O-terminated TiN(111) (1 ML of O on the sites of the next N layer, with H on one third of the O atoms), surface O atom (bonded to 3 Ti; accepting an H bond from N; 0.1 Å below the adsorbate-free surface's top heavy atom) beside reacted HfCp(NMe2)3 (turned into C11H24HfN3 (with H from the slab, with no bond to the surface)), coverage 0.62 × 10¹⁴ cm⁻²
functional: PBEsol ΔSCF on r2SCAN+rVV10 geometries
remark: its lab check passed, but had no case like this; an idealized termination; other products may be lower; the hole is probably overscreened in this small cell
E_B(O 1s) (E_F = 0, calibrated to one experimental line): 530.24 eV

orthorhombic-phase Hf0.5Zr0.5O2 layer contacted on both sides by W(001), with oxygen added at 6.0 atoms nm⁻², O atom (bonded to 2 W at 2.19 to 2.20 Å and 2 Hf at 2.23 to 2.25 Å; 2.6 Å from the defect's centre; 1.6 Å into the orthorhombic Hf0.5Zr0.5O2 from the electrode's outer plane that the polarization points away from) at an O vacancy (1.4 Å outside the electrode's outer plane that the polarization points away from) in a stack
functional: PBEsol ΔSCF on r2SCAN geometries
remark: atoms' shifts narrowly missed their lab check; one small model of the interface; the stack has a lower, rebuilt form; atoms move off their sites; the defect has rebonded away from its first site; the oxide's binding energies are probably too high
O 1s core-electron binding energy (CEBE) from the Fermi level, with one-line calibration to experiment: 530.66 eV

hydroxylated monoclinic HfO2(-111), with 2.3 terminal OH and 2.3 bridging OH per nm², surface O atom (bonded to H and Hf, and to Ga of the adsorbate; 0.1 Å above the adsorbate-free surface's top heavy atom) beside the adsorbed product of the step O-H* + GaEt3 → O-GaEt2* + C2H6, coverage 0.76 per nm²
functional: r2SCAN ΔSCF on r2SCAN+rVV10 geometries
remark: its lab check passed, but had no case like this; the product may have lower forms
O 1s BE (vs. E_vac of the adsorbate-free surface, one-point calibration to experiment): 536.78 eV
O 1s CLS relative to the substrate component: 1.58 eV
initial-state O 1s chemical shift referenced to the substrate signal: 0.57 eV
final-state (screening) contribution to the O 1s binding energy shift from the substrate line: 1.01 eV

hydroxylated α-Al2O3(0001) surface with 15.3 bridging OH groups per nm², O atom (in a molecule with no bond to the surface; bonded to C; accepting 2 H bonds from O) of intact adsorbed 2,2,6,6-tetramethyl-3,5-heptanedione (enol), coverage 0.73 × 10¹⁴ cm⁻²
functional: r2SCAN ΔSCF on r2SCAN+rVV10 geometries
remark: its lab check passed, but had no case like this
O 1s BE (vs. E_vac of the adsorbate-free surface, one-point calibration to experiment): 536.48 eV
O 1s CLS relative to the substrate component: 2.24 eV
initial-state O 1s chemical shift referenced to the substrate signal: 2.24 eV
final-state (screening) contribution to the O 1s binding energy shift from the substrate line: 0.00 eV

bare Co(0001), O atom (bonded to H and C) of intact adsorbed tBuCOOH, coverage 1.19 per nm²
functional: r2SCAN ΔSCF on r2SCAN+rVV10 geometries
remark: its lab check passed, but had no case like this
E_B(O 1s) (E_F = 0, calibrated to one experimental line): 533.59 eV

distorted cubic TaN(100) without adsorbates, O atom (in OS; bonded to S, and to Ta of the surface) of reacted SOCl2 (split into OS (on Ta) and 2 × Cl (on Ta)), coverage 0.65 × 10¹⁴ cm⁻²
functional: RPBE ΔSCF on r2SCAN+rVV10 geometries
remark: its lab check passed, but had no case like this; the thin slab distorts; the surface is metastable, as it has a lower form; the slab is probably too thin, so it may be 0.4 eV off; other products may be lower
E_B(O 1s) (E_F = 0, calibrated to one experimental line): 530.76 eV

metal-insulator-metal stack (amorphous SiO2, W(110) electrodes, O excess of 1.8 atoms/nm²), O atom (bonded to 2 Si at 1.63 Å and 1 La at 2.71 Å; bonded to the added La; 4.5 Å into the amorphous SiO2 from the electrode's outer plane) at La on Si's site (3.0 Å into the amorphous SiO2 from the electrode's outer plane) in a stack
functional: LAK ΔSCF on r2SCAN geometries
remark: atoms' shifts narrowly missed their lab check; one small model of the interface; the stack has a lower, rebuilt form; includes a wider rearrangement of the stack; atoms move off their sites; the oxide's binding energies are probably too high
O 1s core-electron binding energy (CEBE) from the Fermi level, with one-line calibration to experiment: 533.53 eV

hydroxyl-covered m-ZrO2(-111) with terminal OH at 2.3/nm², bridging OH at 2.3/nm² and H2O at 2.3/nm², surface O atom (bonded to H and Zr, and to Ga of the adsorbate; level with the adsorbate-free surface's top heavy atom; one of 2 alike) beside the adsorbed product of the step O-H* + GaMe3 → O-GaMe2* + CH4, coverage 0.75 × 10¹⁴ cm⁻²
functional: PBEsol ΔSCF on r2SCAN+rVV10 geometries
remark: its lab check passed, but had no case like this; the product may have lower forms
O 1s BE (vs. E_vac of the adsorbate-free surface, one-point calibration to experiment): 536.26 eV
O 1s CLS relative to the substrate component: 1.61 eV

AlN(10-10), with one OH on each top Al and one H on each top N, surface O atom (bonded to H and Al, and to Al of the adsorbate; donating an H bond to O; level with the adsorbate-free surface's top heavy atom) beside intact adsorbed AlMe3, coverage 1.08 per nm²
functional: PBEsol ΔSCF on r2SCAN+rVV10 geometries
remark: its lab check passed, but had no case like this; the surface is metastable, as it has a lower form
O 1s BE (vs. E_vac of the adsorbate-free surface, one-point calibration to experiment): 536.84 eV

bare Cu(111), O atom (in C4CoO4; bonded to C; O-C 1.14 Å; one of 2 alike) of reacted Co2(CO)8 (split into 2 × C4CoO4 (on Cu)), coverage 1.14 per nm²
functional: RPBE ΔSCF on r2SCAN+rVV10 geometries
remark: its lab check passed, but had no case like this; other products may be lower; a charge-transfer final state, so the main line may lie higher
E_B(O 1s) (E_F = 0, calibrated to one experimental line): 533.10 eV

bare wurtzite ZnO(10-10) surface, surface O atom (bonded to 3 Zn, and to Al of the adsorbate; 0.8 Å below the adsorbate-free surface's top heavy atom) beside the adsorbed product of the step AlMe2* → AlMe* + Me* (earlier: AlMe3 monomer dissociates at its bond to Me), coverage 0.75 × 10¹⁴ cm⁻²
functional: HSE06 ΔSCF on r2SCAN+rVV10 geometries
remark: its lab check passed, but had no case like this; the product may have lower forms
O 1s BE (vs. E_vac of the adsorbate-free surface, one-point calibration to experiment): 536.02 eV
O 1s CLS relative to the substrate component: 0.65 eV

α-quartz SiO2(10-10) with 7.6 vicinal ≡Si-OH per nm², surface O atom (bonded to Si; accepting an H bond from N, accepting an H bond from O; 0.4 Å below the adsorbate-free surface's top heavy atom) beside reacted HNMe2 (turned into C2H8N (with H from the slab, with no bond to the surface)), coverage 0.76 × 10¹⁴ cm⁻²
functional: HSE06 ΔSCF on r2SCAN+rVV10 geometries
remark: its lab check passed, but had no case like this; other products may be lower
O 1s BE (vs. E_vac of the adsorbate-free surface, one-point calibration to experiment): 536.18 eV
O 1s CLS relative to the substrate component: -1.91 eV

(2×2)-O_fcc/Ir(111) at θ_O = 0.25, O atom (in Cl3MoO; bonded to Mo, and to Ir of the surface) of reacted MoOCl4 (split into Cl3MoO (on Ir and O) and Cl (on Ir)), coverage 0.98 × 10¹⁴ cm⁻²
functional: r2SCAN ΔSCF on r2SCAN+rVV10 geometries
remark: its lab check passed, but had no case like this; other products may be lower
E_B(O 1s) (E_F = 0, calibrated to one experimental line): 530.32 eV

bare, unpassivated (101) surface of the anatase polymorph of TiO2, surface O atom (bonded to 3 Ti, and to Ta of the adsorbate; 0.5 Å below the adsorbate-free surface's top heavy atom) beside the adsorbed product of the step Ta(NMe2)5 → Ta(NMe2)4* + NMe2*, coverage 0.86 × 10¹⁴ cm⁻²
functional: HSE06 ΔSCF on r2SCAN+rVV10 geometries
remark: its lab check passed, but had no case like this; the product may have lower forms
O 1s BE (vs. E_vac of the adsorbate-free surface, one-point calibration to experiment): 535.97 eV
O 1s CLS relative to the substrate component: 0.32 eV

bare hexagonal La2O3(0001), O atom (bonded to H and C, and to La of the surface) of intact adsorbed acetic acid, coverage 0.83 per nm²
functional: HSE06 ΔSCF on r2SCAN+rVV10 geometries
remark: its lab check passed, but had no case like this; at best metastable, as a reacted form is lower; a little less sure, as it converged slowly
O 1s BE (vs. E_vac of the adsorbate-free surface, one-point calibration to experiment): 536.99 eV

bare GaN(10-10), O atom (in C4H10AlO; bonded to C and Al, and to Ga of the surface) of reacted AlMe2(OiPr) (split into C4H10AlO (on Ga and N) and CH3 (on Ga)), coverage 1.01 per nm²
functional: PBEsol ΔSCF on r2SCAN+rVV10 geometries
remark: its lab check passed, but had no case like this; other products may be lower
O 1s BE (vs. E_vac of the adsorbate-free surface, one-point calibration to experiment): 537.09 eV

bare (010) face of beta-Ga2O3, O atom (bonded to H and C; donating an H bond to O) of intact adsorbed acetic acid, coverage 0.73 × 10¹⁴ cm⁻²
functional: PBEsol ΔSCF on r2SCAN+rVV10 geometries
remark: its lab check passed, but had no case like this; the surface is metastable, as it has a lower form; at best metastable, as a reacted form is lower; a bond of the surface opens
O 1s BE (vs. E_vac of the adsorbate-free surface, one-point calibration to experiment): 537.53 eV
O 1s CLS relative to the substrate component: 1.11 eV

hydroxylated bixbyite In2O3(111), with 3.4 bridging OH per nm², surface O atom (bonded to In, and to W of the adsorbate; 0.6 Å above the adsorbate-free surface's top heavy atom) beside the adsorbed product of the step O-H* + WF6 → O-WF5* + HF, coverage 0.56 per nm²
functional: r2SCAN ΔSCF on r2SCAN+rVV10 geometries
remark: its lab check passed, but had no case like this; the product may have lower forms; less sure, as electrons probably drifted into a level that the hole pulls down
O 1s BE (vs. E_vac of the adsorbate-free surface, one-point calibration to experiment): 536.28 eV
O 1s CLS relative to the substrate component: 2.41 eV
final-state (screening) contribution to the O 1s binding energy shift from the substrate line: 0.49 eV

orthorhombic Hf0.5Zr0.5O2 slab between the (111) surfaces of two TiN electrodes, O atom (bonded to 2 Zr at 1.99 to 2.15 Å and 1 Ti at 2.09 Å; 3.0 Å from the defect's centre; 1.9 Å into the orthorhombic Hf0.5Zr0.5O2 from the electrode's outer plane that the polarization points towards) at interstitial H (1.8 Å into the orthorhombic Hf0.5Zr0.5O2 from the electrode's outer plane that the polarization points towards) in a stack
functional: r2SCAN ΔSCF
remark: atoms' shifts narrowly missed their lab check; one small model of the interface; the stack's own moments are left out; the oxide's binding energies are probably too high
O 1s core-electron binding energy (CEBE) from the Fermi level, with one-line calibration to experiment: 530.58 eV

pristine aluminum (111) substrate, O atom (in C3NiO3; bonded to C; one of 3 alike) of the adsorbed product of the step Ni(CO)4 → Ni(CO)3* + CO*, coverage 0.91 × 10¹⁴ cm⁻²
functional: RPBE ΔSCF on r2SCAN+rVV10 geometries
remark: its lab check passed, but had no case like this; the product may have lower forms
E_B(O 1s) (E_F = 0, calibrated to one experimental line): 532.85 eV

InGaZnO4 (amorphous, 6.9 surface OH per nm²), surface O atom (bonded to H and In, and to In of the adsorbate; 0.4 Å above the adsorbate-free surface's top heavy atom) beside intact adsorbed (3-dimethylaminopropyl)dimethylindium, coverage 0.86 × 10¹⁴ cm⁻²
functional: HSE06 ΔSCF on r2SCAN+rVV10 geometries
remark: its lab check passed, but had no case like this; one small patch, and a learned potential made the glass; the surface is metastable, as it has a lower form; partly dissociated, with a bond stretched by over 18%; a bond of the surface opens
O 1s BE (vs. E_vac of the adsorbate-free surface, one-point calibration to experiment): 536.19 eV
O 1s CLS relative to the substrate component: 1.65 eV

O-precovered Ru(0001) (0.25 ML, hcp sites, 2×2), O atom (bonded to C and Si, and to Ru of the surface; one of 2 alike) of intact adsorbed Si(nPr)(OMe)3, coverage 0.57 × 10¹⁴ cm⁻²
functional: RPBE ΔSCF on r2SCAN+rVV10 geometries
remark: its lab check passed, but had no case like this
E_B(O 1s) (E_F = 0, calibrated to one experimental line): 532.49 eV

monoclinic ZrO2(010) between TiN(001) electrodes with 5.5 more O per nm², O atom (bonded to 1 Al at 1.71 Å and 2 Zr at 1.99 to 2.74 Å; bonded to the added Al; 2.1 Å into the monoclinic ZrO2(010) from the electrode's outer plane) at Al on Ti's site (1.0 Å outside the electrode's outer plane) in a stack
functional: PBEsol ΔSCF on r2SCAN geometries
remark: atoms' shifts narrowly missed their lab check; one small model of the interface; atoms move off their sites; the oxide's binding energies are probably too high
O 1s core-electron binding energy (CEBE) from the Fermi level, with one-line calibration to experiment: 530.34 eV

dimerized Si(100) (2×1) fully covered by OH/H pairs, one per dimer, with the OH groups in line along one side of the row, surface O atom (bonded to H and Si, and to Ti of the adsorbate; donating an H bond to O; level with the adsorbate-free surface's top heavy atom) beside intact adsorbed TiBr4, coverage 0.85 × 10¹⁴ cm⁻²
functional: r2SCAN ΔSCF on r2SCAN+rVV10 geometries
remark: its lab check passed, but had no case like this; the surface is metastable, as it has a lower form
O 1s BE (vs. E_vac of the adsorbate-free surface, one-point calibration to experiment): 537.07 eV